Simulation summary

crystal  system  method  remark  Ead (negative = bound) [eV]
SiH3Cl adsorbed on Co-precovered (5.4 nm⁻²) Si-terminated CoSi2(111)  lateral cell area: 1.12 nm²  RPBE//rev-vdW-DF2  the same calculation in rev-vdW-DF2 missed its lab check on clean surfaces; an adsorbed state may be short-lived; it may split as it lands  -1.42
Cl-precovered Rh(111) (6.0 Cl per nm²) with adsorbed RhCl3  lateral cell area: 1.01 nm²  r2SCAN+rVV10//rev-vdW-DF2  the same calculation in rev-vdW-DF2 missed its lab check on clean surfaces; an adsorbed state may be short-lived; the slab's lower magnetic state isn't used  -3.09